Computed values

We ran DFT-PBE on the Ge$_{\mathrm{P}}$ defect in Ga4 N3 P1 (P3m1, #156) (sublattice concentration 1/4) (remark: doubtful) and found that its density of states within about 0.4 eV of the Fermi energy is 0.080 states/eV per atom. When a (001)-oriented surface of rhodium monosilicide (RhSi) (P2$_{1}$/c, #14) (10.2 Å thin film) is calculated with MS2, the work function Φ is 4.7 eV. When InGaN$_{2}$ (indium gallium nitride) (Cm, #8) is calculated with PBE+D3(BJ), the V/N is 14 Å³ per atom. When MgCdTe2 (R3m) is calculated with HSE06@PBE, the calculated band-gap energy is 1.9 eV. When a (110)-oriented surface of rock-salt scandium monosulphide (5.5 Å thin film) is calculated with DFT (LDA), the work function Φ is 3.2 eV. We ran revTPSS on a neutral Si vacancy (site 5 of 6) in Si2CGe (P3m1) (36-atom cell, from the pure elements) (remark: doubtful: it includes the strain energy of another functional's geometry) and found that its E$_{f}$ is 2.5 eV. We ran DFT-PBEsol on a neutral Sn-on-S antisite in a sheet of HfSnS2Se2 (36-atom cell) and found that its density of states within about 0.4 eV of the Fermi energy is 0.120 states/eV per atom. When the V$_{\mathrm{Te}}^{0}$ defect (next to 3 Nb) in NbMoTe$_{4}$ (niobium molybdenum telluride) (P$\bar{6}$m2, #187) (supercell of 24 atoms) is calculated with optB88-vdW, the density of states within about 0.4 eV of the Fermi energy is 0.302 states/eV per atom. We ran DFT (LDA) on As1 In4 P3 (P$\bar{4}$3m, #215) (remark: doubtful: it includes the strain energy of another functional's geometry) and found that its ΔE$_{f}$ is -0.2 eV atom⁻¹. When C1 Si6 Sn1 (P$\bar{4}$2m, #111) is calculated with GFN1-xTB (tight binding), the enthalpy of mixing ΔH$_{mix}$ from the P$\bar{4}$m2 end members SnSi$_{3}$ and CSi$_{3}$ is 69.56 meV per atom. When indium(II) sulfide (InS) (P6$_{3}$/mmc, #194) is calculated with r2SCAN+D3(BJ) (remark: doubtful: it includes the strain energy of another functional's geometry), the ΔE$_{f}$ is -0.8 eV atom⁻¹. In experiments on InS (Pnnm), the formation enthalpy is -0.7157 eV/atom (298.15 K). We ran DFT-PBEsol on the Hg$_{\mathrm{Si}}$ defect in full-Heusler Co$_{2}$MnSi (sublattice concentration 1/8) (remark: doubtful: the average over energy may be far from the value at the Fermi level itself, and can even change the other way) and found that its spin polarization near the Fermi level is 58.99 %. We ran DFT-PBEsol on the P$_{\mathrm{C}}$ defect in HfZrC$_{2}$ (hafnium zirconium carbide) (R$\bar{3}$m, #166) (sublattice concentration 1/14) and found that its density of states within about 0.4 eV of the Fermi energy is 0.164 states/eV per atom. We ran DFT-PBE on the (100) surface of LaSbTe (P4/nmm) (11.1 Å film) and found that its density of states within about 0.2 eV of the Fermi energy is 0.477 states/eV per atom. When Mg$_{3}$ZnO$_{4}$ (magnesium zinc oxide) (Pm$\bar{3}$m, #221) is calculated with DFT-PBE, the static ε$_{r}$ is 14. We ran RPBE on BaPbLaPO6 (F-43m) (remark: doubtful) and found that its harmonic average of the effective mass of holes over crystal directions is 1.998 m₀.